First-principles data

PBEsol gives the RbCO2(010) surface (Pbam) (22.6 Å thick layer) a work function of 3.8 eV.